Calculated properties

crystal	symmetry	case	method	remark	result	lab value
Ni$_3$PdSi$_4$	Pm	-	MACE-MPA-0 (machine-learned potential)	-	bulk modulus 159 GPa	-
anatase HfO$_2$	-	-	mBJ	-	computed widest gap near the Fermi level 6.169 eV; computed gap between filled and empty levels 6.169 eV	HfO2 (monoclinic, P21/c): band gap 5.7 eV
Si$_4$TaTiW$_2$	Pmm2	-	WC	-	density of states within about 0.4 eV of the Fermi level 0.478 states/eV per atom	-
(11$\bar{2}$0) hexagonal B$_2$Hf surface	-	slab thickness = 9.4 Å	DFT (r2SCAN)	-	density of states within about 0.2 eV of the Fermi level 0.435 states/eV per atom	-
Pt$_4$SSe$_7$	Pm	Fe$_{Pt}$ (site 3 of 3), 1 out of 8	r2SCAN+rVV10	-	substitution energy 0.94 eV	-
CaN2	I4/mmm	(100) surface, 7.2 Å film	DFT (PBEsol)	doubtful: it includes the strain energy of another functional's geometry	surface energy 0.65 J/m2	-
(110) GeSi$_2$Sn surface	P4/mmm	slab thickness = 5.4 Å	DFT (PBEsol)	-	computed band gap 0.00 eV	-
(001) tetragonal rutile O$_2$Sn surface	-	slab thickness = 8.0 Å	HSE06@PBE	-	electron affinity 5.69 eV	O2Sn (P42/mnm): electron affinity 4.8 eV
(100) HfO$_4$Ti surface	C2/m	slab thickness = 5.0 Å	RPBE	-	electron affinity 2.84 eV	-
MoNb$_2$S$_4$Se$_4$W	Pm	-	rVV10	-	density of states within about 0.4 eV of the Fermi level 0.528 states/eV per atom; energy of mixing from NbWS2Se2 and NbMoS2Se2 in the Pm structure 3.877 meV/atom	-
(001) B$_2$CoNi surface	P2$_1$/m	slab thickness = 16.0 Å	DFT (r2SCAN)	-	density of states within about 0.2 eV of the Fermi level 0.453 states/eV per atom	-
D03-ordered AlFe$_3$	-	In$_{Al}$, 1 out of 8	DFT (PBE)	-	density of states within about 0.4 eV of the Fermi level 0.956 states/eV per atom; spin polarisation near the Fermi level -38.53 %; net spin moment of the cell 48.23 μB; largest spin moment on one atom 2.414 μB	-
AuCuTi$_2$	P4mm	-	DFT (PBEsol)	-	lattice constant a 3.192 Å; lattice constant c 5.933 Å	-
(001) B1 OZn surface	-	slab thickness = 12.8 Å	PBE+D3(BJ)	-	ionization energy 5.07 eV	OZn (P63mc): ionisation energy 7.92 eV
Ti4CdAlC2	P-6m2	-	DFT (PBEsol)	-	lowest optical phonon at the zone centre (negative if imaginary) 77.92 cm⁻¹	-
Al$_3$Ga$_3$In$_2$N$_8$	Pm	Mn$_{Al}$ (site 2 of 3), 1 out of 6	DFT (PBEsol)	-	substitution energy 3.34 eV	-
CrMoO$_5$S	Pm	-	HSEsol	-	computed band gap 2.16 eV	-
CoFe	Cmmm	(100) surface, 4.2 Å film	DFT (PBEsol)	-	mean distance to the nearest neighbour 2.371 Å; distance between the film's outermost nuclei 2.695 Å; shortest distance between two atoms 2.360 Å	-
(110) chalcopyrite AsGa$_2$P surface	-	slab thickness = 17.7 Å	PBE+D3(BJ)	doubtful: it includes the strain energy of another functional's geometry	surface energy 0.99 J/m2	-
HNa$_2$O$_4$P	P2$_1$	Cl$_{O}$ (site 4 of 4), 1 out of 16	MS2	-	net spin moment of the cell 1 μB; largest spin moment on one atom 0.262 μB	-
GeSe$_2$	P$\bar{3}$m1	ultrathin sheet, 2L	optB86b-vdW	-	density of states within about 0.2 eV of the Fermi level 0.276 states/eV per atom	-
NbAs	I41md	(110) surface, 3.6 Å film	DFT (PBEsol)	-	surface energy 1.98 J/m2	-
Ge$_5$Si$_7$	P3m1	-	GFN1-xTB (tight binding)	-	computed widest gap near the Fermi level 0.356 eV; computed gap between filled and empty levels 0.356 eV	-
W4Ag	Fmmm	-	EAM (force field)	-	lowest optical phonon at the zone centre (negative if imaginary) 52.67 cm⁻¹	-